Simulation summary

1. BeAuSb (space group Cmc21, No. 36): PBEsol density of states within about 0.4 eV of the Fermi energy 0.162 states/eV per atom
2. FeI2, Ga substituting for Fe in a sheet, under +0.5% of biaxial strain in its plane, 25% Ga: r2SCAN (remark: not the ground state; doubtful: the average over energy may be far from the value at the Fermi level itself, and can even change the other way) density of states within about 0.4 eV of the Fermi energy 0.321 states/eV per atom
3. ReMo3S8 (space group Imm2, No. 44), Sb at the S position (SbS) (site 2 of 4), 12.5% Sb substitution: r2SCAN+rVV10 (remark: doubtful: the average over energy may be far from the value at the Fermi level itself, and can even change the other way) density of states within about 0.4 eV of the Fermi energy 0.029 states/eV per atom
4. Ni4MgS8 (space group R-3m, No. 166), neutral S vacancy (VS) (3-fold site), periodic cell with 26 atoms: PBE (remark: doubtful) density of states within about 0.4 eV of the Fermi energy 0.588 states/eV per atom
5. Co3Pt2Cu3 (space group P-4m2), Ag substituting for Pt (next to 8 Co and 4 Cu), 25% Ag: r2SCAN density of states within about 0.4 eV of the Fermi energy 0.771 states/eV per atom, degree of spin polarisation around E_F -70.06 %, net spin magnetic moment per cell 12.96 μ_B, maximum atom-resolved spin moment 2.093 μ_B
6. ordered W0.75Mo0.25STe (space group Pm, No. 6), neutral H interstitial defect (H(i)), periodic cell with 24 atoms: LDA density of states within about 0.4 eV of the Fermi energy 0.301 states/eV per atom
7. Ti3Ag (space group Imm2): r2SCAN density of states within about 0.4 eV of the Fermi energy 1.292 states/eV per atom
8. W3MoSi8 (space group Pmmm), neutral W vacancy (site 2 of 2), 24-atom cell: r2SCAN density of states within about 0.4 eV of the Fermi energy 0.133 states/eV per atom
9. LuPdIn (space group P31m): r2SCAN+SOC density of states within about 0.4 eV of the Fermi energy 0.542 states/eV per atom
10. WHf4C5 (space group Immm, No. 71): PBE density of states within about 0.4 eV of the Fermi energy 0.249 states/eV per atom
11. Si3C (space group P-4m2, No. 115), P at the Si position (PSi) (next to 2 C), 16.7% P substitution: r2SCAN+rVV10 density of states within about 0.4 eV of the Fermi energy 0.163 states/eV per atom
12. ordered Si1.5Ge0.5C (space group P3m1, No. 156): PBE+D3(BJ) density of states within about 0.4 eV of the Fermi energy 0.129 states/eV per atom
13. ReMo2WS8 (space group Pmm2, No. 25), neutral S vacancy (VS) (next to 1 Mo and 2 W), periodic cell with 24 atoms: rev-vdW-DF2 density of states within about 0.4 eV of the Fermi energy 0.357 states/eV per atom
14. In4AuCo7 (space group P2/m, No. 10): r2SCAN density of states within about 0.4 eV of the Fermi energy 0.806 states/eV per atom, degree of spin polarisation around E_F -57.53 %, maximum atom-resolved spin moment 2.241 μ_B
15. WSiC2 (space group R3m, No. 160), B at the Si position (BSi), 1 in every 7 substituted: r2SCAN density of states within about 0.4 eV of the Fermi energy 0.313 states/eV per atom
16. AgLiPtH2 (space group C2/c, No. 15): PBEsol density of states within about 0.4 eV of the Fermi energy 0.109 states/eV per atom
17. GaMoAs (space group Fmm2, No. 42), biaxially strained by +0.8% in the (110) plane: r2SCAN+rVV10 density of states within about 0.4 eV of the Fermi energy 0.229 states/eV per atom
18. Ru2NbTi (space group Fm-3m, No. 225), Mo at the Ti position (MoTi), 12.5% Mo substitution: PBEsol (remark: doubtful) density of states within about 0.4 eV of the Fermi energy 0.880 states/eV per atom
19. W2NbCN2 (space group P-6m2, No. 187), Ta at the W position (TaW), -2.4% biaxial strain in the (0001) plane (indexed on the ordered cell), 1 in 8: LDA density of states within about 0.4 eV of the Fermi energy 0.216 states/eV per atom
20. YCd4SbS2O2 (space group P4/mmm): LAK density of states within about 0.4 eV of the Fermi energy 0.090 states/eV per atom
21. AgCuAl (space group P3m1), neutral Cu vacancy, 27-atom cell: LAK (remark: doubtful: the k-mesh, or the interpolation on it, may be too coarse) density of states within about 0.4 eV of the Fermi energy 0.289 states/eV per atom
22. Si13C3 (space group Pm, No. 6): r2SCAN density of states within about 0.4 eV of the Fermi energy 0.082 states/eV per atom
23. GaPd3 (space group Pm-3m, No. 221): PBE (remark: doubtful) density of states within about 0.4 eV of the Fermi energy 0.742 states/eV per atom
24. D022 ZrAl3 (space group I4/mmm), Ga substituting for Al (site 2 of 2), 1 in 27: PBEsol density of states within about 0.4 eV of the Fermi energy 0.357 states/eV per atom